At the RPBE + dilute-defect thermodynamics level, pentatungsten trisilicide (space group I4/mcm, #140) (0.2 at% Si above stoichiometry) (remark: the same calculation in r2SCAN missed its lab check on diffusion in compounds; a lower path may exist) shows an effective activation energy at 300 °C of diffusion by the Si antisite-vacancy pair, formation plus migration (along c) of 3.96 eV, an effective activation energy at 300 °C of diffusion by the W antisite-vacancy pair, formation plus migration (along c) of 5.72 eV and an effective activation energy at 300 °C of diffusion by the W interstitial, formation plus migration (along c) of 7.29 eV. According to PBEsol + dilute-defect thermodynamics, ditantalum silicide (space group I4/mcm, #140) (0.2 at% Ta above stoichiometry) (remark: the same calculation in r2SCAN missed its lab check on diffusion in compounds; a lower path may exist) has an effective activation energy at 300 °C of diffusion by the Si antisite-vacancy pair, formation plus migration (along c) of 11.84 eV.